According to r2SCAN+rVV10, a wurtzite Al0.67Sc0.33N(0001) capacitor with short-circuited Pt(111) electrodes (fcc platinum constrained to the film's in-plane cell, ordered alloy 12 cationic layers thick with minority cations along zigzag chains, one domain, sharp interfaces, polarization directed away from the electrode next to the first layer) (remark: not checked against measurements) has an out-of-plane polar cation–anion displacement in cation layer 1 of 0.44 Å, an out-of-plane polar cation–anion displacement in cation layer 2 of 0.52 Å, an out-of-plane polar cation–anion displacement in cation layer 3 of 0.51 Å, an out-of-plane polar cation–anion displacement in cation layer 4 of 0.51 Å, an out-of-plane polar cation–anion displacement in cation layer 5 of 0.51 Å and an out-of-plane polar cation–anion displacement in cation layer 6 of 0.51 Å.

According to r2SCAN+rVV10, a short-circuited MoSi2(110)/wurtzite AlN(0001)/MoSi2(110) capacitor (8 cation planes thick, tetragonal MoSi2 strained to fit the film, abrupt single-domain model, polarized from bottom to top, with one N moved from the film's outermost layer into the electrode at the bottom interface, one per 75 Å², neutral cell, planes counted from the interface that the polarization points away from) (remark: not checked against measurements; an electrode reconstructed) has an out-of-plane polar cation–anion displacement in cation layer 1 of 0.56 Å, an out-of-plane polar cation–anion displacement in cation layer 2 of 0.59 Å, an out-of-plane polar cation–anion displacement in cation layer 3 of 0.59 Å, an out-of-plane polar cation–anion displacement in cation layer 4 of 0.59 Å, an out-of-plane polar cation–anion displacement in cation layer 5 of 0.59 Å and an out-of-plane polar cation–anion displacement in cation layer 6 of 0.59 Å.

At the r2SCAN+rVV10 level, a shorted capacitor of polar (Pca21) Hf0.5Zr0.5O2 (111) between Ru(0001) electrodes (6 cation planes thick, ordered alloy, hcp Ru strained to fit the film, abrupt single-domain model, polarization counted from cubic fluorite, polarized from bottom to top, with one added O atom just above cation plane 5 from the bottom (by its place in the cubic fluorite), one per 45 Å², neutral cell, planes counted from the interface that the polarization points away from) (remark: not checked against measurements) shows an out-of-plane polar cation–anion displacement in cation layer 1 of 0.14 Å, an out-of-plane polar cation–anion displacement in cation layer 2 of 0.17 Å, an out-of-plane polar cation–anion displacement in cation layer 3 of 0.16 Å, an out-of-plane polar cation–anion displacement in cation layer 4 of 0.17 Å, an out-of-plane polar cation–anion displacement in cation layer 5 of 0.19 Å and an out-of-plane polar cation–anion displacement in cation layer 6 of 0.19 Å.

At the r2SCAN+rVV10 level, a shorted thin-film capacitor of wurtzite-structured AlN(0001) with O-terminated IrO2(101) as top and bottom electrodes (8 cation planes thick, rutile IrO2 strained to fit the film, single domain, planes counted from the interface that the polarization points away from) (remark: not checked against measurements; an electrode reconstructed; an interface reacted) shows an out-of-plane polar cation–anion displacement in cation layer 1 of 0.99 Å, an out-of-plane polar cation–anion displacement in cation layer 2 of 0.58 Å, an out-of-plane polar cation–anion displacement in cation layer 3 of 0.58 Å, an out-of-plane polar cation–anion displacement in cation layer 4 of 0.58 Å, an out-of-plane polar cation–anion displacement in cation layer 5 of 0.58 Å and an out-of-plane polar cation–anion displacement in cation layer 6 of 0.58 Å.

According to r2SCAN+rVV10, a shorted MIM structure with ruthenium-terminated RuAl(001) plates and a (001)-oriented P4mm PbTiO3 insulator (ferroelectric thickness 17 cation layers, PbO terminal planes, CsCl-structure RuAl contacts strained to match the film, ideally abrupt interfaces, one domain, first layer next to the electrode that P points away from) (remark: not checked against measurements; the electrode is strained by up to 8.0%) has an out-of-plane polar cation–anion displacement in cation layer 1 of 0.49 Å, an out-of-plane polar cation–anion displacement in cation layer 2 of 0.35 Å, an out-of-plane polar cation–anion displacement in cation layer 3 of 0.50 Å, an out-of-plane polar cation–anion displacement in cation layer 4 of 0.36 Å, an out-of-plane polar cation–anion displacement in cation layer 5 of 0.50 Å and an out-of-plane polar cation–anion displacement in cation layer 6 of 0.36 Å.

According to r2SCAN+rVV10, a shorted PbTiO3 FeCAP (P4mm phase, (001) orientation) with RuO2-terminated SrRuO3(001) on both sides (17 cation planes thick, ending in PbO, cubic perovskite SrRuO3 strained to fit the film, abrupt single-domain model, planes counted from the interface that the polarization points away from) (remark: not checked against measurements) has an out-of-plane polar cation–anion displacement in cation layer 1 of 0.31 Å, an out-of-plane polar cation–anion displacement in cation layer 2 of 0.24 Å, an out-of-plane polar cation–anion displacement in cation layer 3 of 0.33 Å, an out-of-plane polar cation–anion displacement in cation layer 4 of 0.25 Å, an out-of-plane polar cation–anion displacement in cation layer 5 of 0.32 Å and an out-of-plane polar cation–anion displacement in cation layer 6 of 0.26 Å.

According to r2SCAN+rVV10, a shorted thin-film capacitor of wurtzite-structured AlN(0001) with N-terminated TiN(111) as top and bottom electrodes (8 cation monolayers, rocksalt TiN epitaxially strained to the film, atomically sharp interfaces, monodomain, layers counted along P) (remark: not checked against measurements; an electrode reconstructed) has an out-of-plane polar cation–anion displacement in cation layer 1 of 0.57 Å, an out-of-plane polar cation–anion displacement in cation layer 2 of 0.61 Å, an out-of-plane polar cation–anion displacement in cation layer 3 of 0.59 Å, an out-of-plane polar cation–anion displacement in cation layer 4 of 0.59 Å, an out-of-plane polar cation–anion displacement in cation layer 5 of 0.59 Å and an out-of-plane polar cation–anion displacement in cation layer 6 of 0.59 Å.

At the r2SCAN+rVV10 level, a shorted capacitor of wurtzite Al0.67Sc0.33N (0001) on Ti-ended TiN(111) and under Ru(0001) (8 cation planes thick, ordered alloy with zigzag chains of the rarer cation, rock-salt TiN and hcp Ru strained to fit the film, abrupt single-domain model, polarized away from the top interface, planes counted from the interface that the polarization points away from) (remark: not checked against measurements; the bottom electrode is strained by up to 5.6%) shows an out-of-plane polar cation–anion displacement in cation layer 1 of 0.49 Å, an out-of-plane polar cation–anion displacement in cation layer 2 of 0.51 Å, an out-of-plane polar cation–anion displacement in cation layer 3 of 0.51 Å, an out-of-plane polar cation–anion displacement in cation layer 4 of 0.51 Å, an out-of-plane polar cation–anion displacement in cation layer 5 of 0.51 Å and an out-of-plane polar cation–anion displacement in cation layer 6 of 0.51 Å.